DFT results

At the r2SCAN+rVV10 level, an isolated slab with 8 metal-atom layers built from bulk P21/c Hf$_{0.5}$Zr$_{0.5}$O$_2$ in the ($\bar{1}$01) orientation (Hf and Zr in alternate planes, with 1 × (O replaced by 2 F) on each face per 35 Å² cell) (remark: not checked against measurements) shows a mean bond length of F bound to 1 cation (at the surface) of 1.90 Å, a mean Bader charge of F bound to 1 cation (at the surface) of -0.68 e, a mean bond length of F bound to 2 cations (at the surface) of 2.17 Å, a mean Bader charge of F bound to 2 cations (at the surface) of -0.76 e, a mean bond length of O bound to 3 cations (at the surface) of 2.10 Å and a mean Bader charge of O bound to 3 cations (at the surface) of -1.30 e.

At the r2SCAN+rVV10 level, an isolated slab with 3 metal-atom layers built from bulk P21/c ZrO$_2$ in the ($\bar{1}$11) orientation (with 4 × (O replaced by 2 F) on each face per 44 Å² cell) (remark: not checked against measurements) shows a mean bond length of F bound to 1 cation (at the surface) of 1.88 Å, a mean Bader charge of F bound to 1 cation (at the surface) of -0.64 e, a mean bond length of F bound to 2 cations (at the surface) of 2.16 Å, a mean Bader charge of F bound to 2 cations (at the surface) of -0.73 e, a mean bond length of F bound to 3 cations (at the surface) of 2.25 Å and a mean Bader charge of F bound to 3 cations (at the surface) of -0.79 e.

According to r2SCAN+rVV10, a cubic HfO$_2$ (111) slab model (space group P$\bar{4}$3m, 5 cation layers, no substrate) (with 1 HF taken up on each face per 44 Å² cell) (remark: not checked against measurements; the film left that phase as it relaxed, and what it became depends on the search) has a mean bond length of F bound to 1 cation (at the surface) of 1.95 Å, a mean Bader charge of F bound to 1 cation (at the surface) of -0.72 e, a mean bond length of O bound to 3 cations (at the surface) of 2.14 Å, a mean Bader charge of O bound to 3 cations (at the surface) of -1.32 e, a mean bond length of O bound to 4 cations (at the surface) of 2.20 Å and a mean Bader charge of O bound to 4 cations (at the surface) of -1.34 e.